Within r²SCAN molecular dynamics, a recoiling N atom in BN (F-43m) (bonded to 4 B, 184-atom cell at 0 K, kicked along [0.75 0.4 1], 54° from pointing at a bonded neighbour, on a line that passes 0.9 Å from the N atom 2.4 Å ahead, one trajectory after a recoil of 32.6 eV) is found to have an E_kin of the PKA at 2.66 fs of 28.08 eV, an E_kin of the PKA at 3.74 fs of 24.73 eV, an E_kin of the PKA at 5.46 fs of 19.30 eV, an E_kin of the PKA at 8.05 fs of 12.25 eV, an E_kin of the PKA at 12.15 fs of 6.60 eV and an E_kin of the PKA at 17.72 fs of 3.37 eV.
Within r²SCAN molecular dynamics, a primary Ga recoil in gallium antimonide (#216) (E_recoil = 7.57 eV, single run, T = 0 K, N = 144 atoms, CN = 4 (Sb), PKA direction [-1 1 0.2], 43° off the PKA→Sb bond vector, impact parameter b = 0.6 Å to Ga 4.3 Å ahead) is found to have an E_kin of the PKA at 650.42 fs of 0.06 eV.
A recoiling Se atom in WSe2 (2H polytype, bonded to 3 W, 150-atom cell at 0 K, at r2SCAN+rVV10's lattice, kicked along [0.7 0.3 -1 0.48], 31° from pointing at a bonded neighbour, on a line that passes 0.9 Å from the Se atom 4.6 Å ahead, one trajectory after a recoil of 67.5 eV) was studied in r²SCAN molecular dynamics, where its E_kin of the PKA at 698.21 fs equals 0.47 eV, its E_kin of the PKA at 1039.66 fs equals 1.43 eV and its E_kin of the PKA at 1561.57 fs equals 0.08 eV.